CsAuCdSe2 (cesium gold cadmium selenide) in Cmme
functional: PET-OMAD-S (machine-learned potential)
remark: without LO-TO splitting
maximum zone-center phonon frequency (no LO-TO splitting): 231 cm⁻¹

Sr4PBiO in I4mm
functional: MACE-MPA-0+D3(BJ) (machine-learned potential)
remark: without LO-TO splitting
maximum zone-center phonon frequency (no LO-TO splitting): 302 cm⁻¹

BeZn4STe4 in I-4
functional: MACE-MPA-0 (machine-learned potential)
remark: without LO-TO splitting
maximum zone-center phonon frequency (no LO-TO splitting): 459 cm⁻¹

Al6P3AsSb2 in P3m1, +0.5% uniaxial strain along [0001]
functional: r²SCAN
remark: without LO-TO splitting
maximum zone-center phonon frequency (no LO-TO splitting): 449 cm⁻¹

LaSH in P-6m2
functional: PET-OMat-S (machine-learned potential)
remark: without LO-TO splitting
maximum zone-center phonon frequency (no LO-TO splitting): 1103 cm⁻¹

CaScCu2Ga2 intermetallic in P-3m1
functional: HSE06
remark: without LO-TO splitting
maximum zone-center phonon frequency (no LO-TO splitting): 244 cm⁻¹

Ti2Ni2GeSi in P4mm
functional: MACE-MPA-0 (machine-learned potential)
remark: without LO-TO splitting
maximum zone-center phonon frequency (no LO-TO splitting): 367 cm⁻¹

Ta3Mo5 intermetallic in Im-3m
functional: GGA-PBEsol
remark: without LO-TO splitting
maximum zone-center phonon frequency (no LO-TO splitting): 250 cm⁻¹

RbLuIn2I6 in R3
functional: r²SCAN
remark: without LO-TO splitting
maximum zone-center phonon frequency (no LO-TO splitting): 122 cm⁻¹

In3Te4 (indium telluride) in R-3m, +1% biaxial strain in the (0001) plane
functional: r2SCAN+D3(BJ)
remark: without LO-TO splitting
maximum zone-center phonon frequency (no LO-TO splitting): 155 cm⁻¹

SnGe4Si in Imm2, at 4.5 GPa
functional: MACE-MPA-0 (machine-learned potential)
remark: without LO-TO splitting
maximum zone-center phonon frequency (no LO-TO splitting): 366 cm⁻¹

1T-hafnium diselenide, +0.8% uniaxial strain along [1-100]
functional: r2SCAN+D3(BJ)
remark: without LO-TO splitting
maximum zone-center phonon frequency (no LO-TO splitting): 220 cm⁻¹

CdBe3S3Se in Pmm2, -3% uniaxial strain along [100]
functional: r²SCAN
remark: without LO-TO splitting
maximum zone-center phonon frequency (no LO-TO splitting): 629 cm⁻¹

AlSI in C2/m
functional: rev-vdW-DF2
remark: without LO-TO splitting
maximum zone-center phonon frequency (no LO-TO splitting): 444 cm⁻¹

Y2CN2O2 in P6_3/mmc
functional: GGA-PBEsol
remark: without LO-TO splitting
maximum zone-center phonon frequency (no LO-TO splitting): 2224 cm⁻¹

CaVZnF6 in P312
functional: r²SCAN
remark: without LO-TO splitting
maximum zone-center phonon frequency (no LO-TO splitting): 452 cm⁻¹